Simulation summary

1. CaY$_{15}$Pt$_{16}$P$_{16}$ [Fmm2, #42]: r2SCAN V/N 19.1 Å³ per atom
2. KAg$_7$(P$_2$O$_7$)$_4$ [C2, #5]: r2SCAN formation energy from the elements -1.62 eV per atom
3. SnNb2O6 [C2/c]: HSEsol net magnetization 0.00 μB/atom
4. PdBi [P6$_3$/mmc, #194], (11$\bar{2}$0) slab: r2SCAN surface formation energy 0.75 J/m^2
5. Tc$_2$FeRh [I$\bar{4}$m2, #119]: r2SCAN net magnetization 0.00 μB/atom
6. CsZnPO$_4$ (cesium zinc orthophosphate) [Pna2$_1$, #33]: r²SCAN+rVV10 density 4.23 g/cc, E$_{compound}$ − E$_{competing}$ phases -71 meV atom⁻¹, cohesive energy E$_c$ 4.84 eV per atom
7. Ag$_2$MgSnTe$_4$ [I$\bar{4}$2m, #121], face: (1 0 2): a search for surface states (r²SCAN+rVV10) calculated total in-gap energy width of surface states 0.00 eV, calculated energy by which filled surface states extend into the bandgap 0.00 eV, calculated intrusion of empty surface bands into the bulk gap 0.00 eV
8. PbLa$_3$I$_3$ [I4$_1$32, #214]: r2SCAN shear modulus G 15 GPa, Young's modulus 37 GPa